DFT results

crystal & space group & case & method & Tr(κL)/3 at room temperature from DFT (r2SCAN) and the Boltzmann transport equation [W/(m K)] \\
\hline
BaB2S4 & P4/nbm & temperature: 300 & Boltzmann equation in r2SCAN & 8.23 \\